Calculated properties

With WC, we obtain for a TaReSi4(100) slab (space group C2/m) (t_film = 11.9 Å) (remark: doubtful: it includes the strain energy of another functional's geometry) a surface energy per unit area of 2.39 J m⁻². Calculations on the (11-20) surface of NaSbSeTe (space group R3m) (4.2 Å film) with SCAN (remark: doubtful: it includes the strain energy of another functional's geometry) yield a surface energy per unit area of 0.21 J m⁻².